At the AM05 level, cubic TiNb2V in F-43m, No. 216 shows a near-Fermi-level density of states (DOS, window half-width ≈ 0.2 eV) of 1.929 states/eV per atom and an average v_F of 3.514 10⁵ m/s. At the PBEsol level, the (010) surface of Ga4AlP4Sb in Cm (7.9 Å film) shows an electron affinity of 4.24 eV.